{"compound": "amorphous HfO2 film surface with an areal OH density of 6.7/nm²", "system": "MoOCl4 adsorbed, simulation cell cross-section 1.19 nm²", "method": "r²SCAN+rVV10", "remark": "includes a rearrangement of the surface; one patch of a glass that a learned potential made", "ΔS_ads^harm at 250 °C, 1 bar [J/(mol K)]": -189}
{"compound": "bare W(110)", "system": "reaction [C4H9S]* + HfCp(NMe2)3 → NMe2* + [C4H9S]Hf(C5H5)(NMe2)2 (HfCp(NMe2)3 = (cyclopentadienyl)tris(dimethylamido)hafnium) at a full inhibitor layer of butanethiol (bound by BuSH → C4H9S* + ½ H2; 6.1 per nm²), 1.48 nm² cell", "method": "rev-vdW-DF2//r²SCAN+rVV10", "remark": "not checked against measurements; an inhibitor lifts off the surface, over an unknown barrier; from a constrained structure, not a true saddle", "energy of the transition state with respect to the separated reactants [eV]": 8.49, "activation energy E_a referenced to the adsorbed state [eV]": 8.96}